DFT results

clean NiSi(010) surface (indexed in Pnma with b as the shortest axis), surface Si atom (bonded to 4 Ni and Si, and to O of the adsorbate; 0.1 Å above the adsorbate-free surface's top heavy atom; one of 2 alike) beside intact adsorbed O3, surface coverage 0.89 nm⁻² | r2SCAN+rVV10 (remark: the thin slab distorts; the surface is metastable, as it has a lower form; at best metastable, as a reacted form is lower) | shortest bond length Si-Ni 2.26 Å | longest bond length Si-Ni 2.43 Å | bond length Si-Si 2.51 Å | bond length Si-O (to the adsorbate) 1.70 Å